Simulation summary

formula, space group, case, functional, remark, result
triclinic B6Ba2O13Zn2, No. 2, -, r2SCAN+rVV10, -, elongation of the equilibrium shape 1.2; flatness of the equilibrium shape 1.58; share of the equilibrium shape on its main form of face 35 %; mean surface energy of the equilibrium shape 0.85 J/m²; formation energy of a 5 nm particle -2.581 eV per atom; sphericity of the equilibrium shape 0.853
HfTaGaC, P-3m1, -, r2SCAN meta-GGA, -, elongation of the equilibrium shape 1.25; flatness of the equilibrium shape 1; share of the equilibrium shape on its main form of face 43 %; mean surface energy of the equilibrium shape 2.21 J/m²; formation energy of a 5 nm particle -0.436 eV per atom; sphericity of the equilibrium shape 0.93
trigonal As2NiO6, No. 162, face: (1 0 2), r2SCAN meta-GGA, -, elongation of the equilibrium shape 1; sphericity of the equilibrium shape 0.92; formation energy of a 5 nm particle -1.223 eV per atom
CaLa5S8, I-4, -, r2SCAN+rVV10, -, elongation of the equilibrium shape 1; flatness of the equilibrium shape 1.01; mean surface energy of the equilibrium shape 0.90 J/m²; formation energy of a 5 nm particle -2.345 eV per atom; sphericity of the equilibrium shape 0.97
monoclinic Mg3O20Ti9, No. 8, -, r2SCAN meta-GGA, -, elongation of the equilibrium shape 1.1; flatness of the equilibrium shape 1.05; share of the equilibrium shape on its main form of face 48 %; mean surface energy of the equilibrium shape 0.937 J/m²; formation energy of a 5 nm particle -3.178 eV per atom; sphericity of the equilibrium shape 0.87
hexagonal GeRuSc, No. 189, -, r2SCAN meta-GGA, -, elongation of the equilibrium shape 1; flatness of the equilibrium shape 1.14; share of the equilibrium shape on its main form of face 58 %; mean surface energy of the equilibrium shape 1.914 J/m²; formation energy of a 5 nm particle -0.608 eV per atom; sphericity of the equilibrium shape 0.95
ScB12, Fm-3m, -, r2SCAN meta-GGA, with most of the surface rearranged, elongation of the equilibrium shape 1; flatness of the equilibrium shape 1; mean surface energy of the equilibrium shape 2.64 J/m²; formation energy of a 5 nm particle -0.067 eV per atom; sphericity of the equilibrium shape 0.97; share of the equilibrium shape on {100} 26.2 %
rhombohedral ordered In1.5Ga0.5O3, No. 148, -, r2SCAN meta-GGA, -, elongation of the equilibrium shape 1; flatness of the equilibrium shape 1.051; share of the equilibrium shape on its main form of face 34 %; mean surface energy of the equilibrium shape 1.29 J/m²; formation energy of a 5 nm particle -1.762 eV per atom; sphericity of the equilibrium shape 0.91
monoclinic CrTe4VZr, No. 8, -, r2SCAN meta-GGA, -, elongation of the equilibrium shape 1.097; flatness of the equilibrium shape 1.55; share of the equilibrium shape on its main form of face 41 %; mean surface energy of the equilibrium shape 0.41 J/m²; formation energy of a 5 nm particle -0.614 eV per atom; sphericity of the equilibrium shape 0.85
tetragonal TaTe4 (tantalum tetratelluride), No. 124, -, r2SCAN+rVV10, -, elongation of the equilibrium shape 1.44; flatness of the equilibrium shape 1; share of the equilibrium shape on its main form of face 45 %; mean surface energy of the equilibrium shape 0.294 J/m²; formation energy of a 5 nm particle -0.209 eV per atom; sphericity of the equilibrium shape 0.92
monoclinic CoDy2Si2, No. 12, -, r2SCAN meta-GGA, -, elongation of the equilibrium shape 1.24; flatness of the equilibrium shape 1.184; share of the equilibrium shape on its main form of face 31 %; mean surface energy of the equilibrium shape 1.34 J/m²; formation energy of a 5 nm particle -0.569 eV per atom
tetragonal Bi4Ti, No. 124, -, r2SCAN+rVV10, -, elongation of the equilibrium shape 1.91; flatness of the equilibrium shape 1; share of the equilibrium shape on its main form of face 29 %; mean surface energy of the equilibrium shape 0.49 J/m²; formation energy of a 5 nm particle 0.064 eV per atom; sphericity of the equilibrium shape 0.91
orthorhombic AgCu7, No. 47, -, r2SCAN meta-GGA, -, elongation of the equilibrium shape 1.03; flatness of the equilibrium shape 1.05; share of the equilibrium shape on its main form of face 28 %; mean surface energy of the equilibrium shape 1.468 J/m²; formation energy of a 5 nm particle 0.193 eV per atom; sphericity of the equilibrium shape 0.94
monoclinic CaCe3Se4, No. 12, -, r2SCAN+rVV10, -, elongation of the equilibrium shape 1.01; flatness of the equilibrium shape 1.01; mean surface energy of the equilibrium shape 0.711 J/m²; formation energy of a 5 nm particle -1.981 eV per atom; sphericity of the equilibrium shape 0.81
Sc6MgIr5, Immm, -, r2SCAN meta-GGA, with most of the surface rearranged, elongation of the equilibrium shape 1; flatness of the equilibrium shape 1.04; share of the equilibrium shape on its main form of face 21 %; mean surface energy of the equilibrium shape 1.677 J/m²; formation energy of a 5 nm particle -0.739 eV per atom; sphericity of the equilibrium shape 0.96
tetragonal Sr2SnO4 (strontium orthostannate), No. 138, -, r2SCAN meta-GGA, -, elongation of the equilibrium shape 1; flatness of the equilibrium shape 1.17; share of the equilibrium shape on its main form of face 36 %; mean surface energy of the equilibrium shape 1.02 J/m²; formation energy of a 5 nm particle -2.513 eV per atom; sphericity of the equilibrium shape 0.89